Calculated properties

We ran LDA on ZnMgBr2I2 (space group Pmm2) and found that its computed minimum direct energy gap is 2.249 eV. We ran PBEsol on GaAl3N4 (space group Pm) (+2.4% uniaxial strain along [100]) and found that its strain energy Es is 5.822 meV per atom and its stress along the uniaxial loading direction (positive for tension) is 7.396 GPa.